Simulation summary

compound & symmetry & theory & bulk elastic modulus [GPa] \\
\hline
tetragonal Sr2TiPbO6 & P4mm & SevenNet-0 (machine-learned potential) & 82 \\